Simulation summary

Interstitial F at the perfect screw dislocation in SiC in F-43m (Burgers vector 1/2⟨110⟩, line along ⟨110⟩, core structure: glide set, reconstructed with a double period, one defect per 12.3 Å of line) was studied in r2SCAN, where its distance between fluorine and its closest atom in the bulk, charge +1 equals 1.52 Å and its net charge on the fluorine atom from Löwdin population analysis, for the bulk defect with total charge +1 equals -0.26 e.